Computed values

- slab model of the orthorhombic Pca21 ZrO2 (001) surface (free-standing, 8 cation layers), polar axis c, with 2 H2O taken up on each face and 1 × (H⁺ taken off on the positive face and H⁺ added on the negative face) per 27 Å² cell: HSE06 on r2SCAN+rVV10 geometries (remark: this method missed its lab check; sensitive to the arrangement of H; the k-mesh can miss a band edge) ionisation potential from the bulk valence band maximum at the positively polarised face 6.90 eV, ionization energy from the bulk VBM at the negative polar surface 6.08 eV